Calculated properties

Calculations on triclinic In2S3SnTe2 [P1] with DFT-r2SCAN (remark: doubtful) yield a mean electronic relative permittivity of 5.942 and a long-wavelength refractive index (mean over directions) of 2.438.
Calculations on CsScS2O8 [P-3m1] with r²SCAN+D3(BJ)-ATM (remark: without LO-TO splitting) yield a highest zone-center phonon frequency of 1293 cm-1.